Computed values

With r2SCAN, we obtain for Cu4NaS4 (P-3m1) a real part of the dielectric constant at a wavelength of 633 nm of 4.6 and an ε_2 at 633 nm of 0.69. With r2SCAN, we obtain for LaPt2ScSi2 (P-3m1) a real part of the dielectric constant at a wavelength of 633 nm of 3.1 and an ε_2 at 633 nm of 13. Calculations on Ag3ScSb3Se8 (R-3m) with r2SCAN yield a real part of the dielectric constant at a wavelength of 633 nm of 17 and an ε_2 at 633 nm of 16. Calculations on TaPtSi (P-62m) with r2SCAN yield a real part of the dielectric constant at a wavelength of 633 nm of 4.9 and an ε_2 at 633 nm of 16. Calculations on NiAgIn4 (P4/mmm) with r2SCAN yield a real part of the dielectric constant at a wavelength of 633 nm of -0.76 and an ε_2 at 633 nm of 29. With r2SCAN, we obtain for BaRh2Sn (P63/mmc) a real part of the dielectric constant at a wavelength of 633 nm of 0.19 and an ε_2 at 633 nm of 12. With r2SCAN, we obtain for GaSn6Sr2 (Amm2) a real part of the dielectric constant at a wavelength of 633 nm of -4.5 and an ε_2 at 633 nm of 22. With r2SCAN, we obtain for Au3Pt (I4/mmm) a real part of the dielectric constant at a wavelength of 633 nm of -6.5 and an ε_2 at 633 nm of 17. With r2SCAN, we obtain for AgMg2Zr2 (I4/mmm) a real part of the dielectric constant at a wavelength of 633 nm of -10 and an ε_2 at 633 nm of 23. With r2SCAN, we obtain for NiPd3Sb2 (Ibam) a real part of the dielectric constant at a wavelength of 633 nm of -6.4 and an ε_2 at 633 nm of 12. With r2SCAN, we obtain for RhZnZr (P-62m) a real part of the dielectric constant at a wavelength of 633 nm of 4.3 and an ε_2 at 633 nm of 17. Calculations on Ge3In3Y2 (Pmmm) with r2SCAN yield a real part of the dielectric constant at a wavelength of 633 nm of -15 and an ε_2 at 633 nm of 24. Calculations on GePd2Sc2 (C2/c) with r2SCAN yield a real part of the dielectric constant at a wavelength of 633 nm of -2.7 and an ε_2 at 633 nm of 18. With r2SCAN, we obtain for TiCuSn (I4/mmm) a real part of the dielectric constant at a wavelength of 633 nm of -0.51 and an ε_2 at 633 nm of 19. With r2SCAN+rVV10, we obtain for PaS6Tl5 (C2/m) a real part of the dielectric constant at a wavelength of 633 nm of 8.2 and an ε_2 at 633 nm of 5.4. With r2SCAN, we obtain for Ba2O5Zr2 (Imma) a real part of the dielectric constant at a wavelength of 633 nm of 3.8 and an ε_2 at 633 nm of 2.4.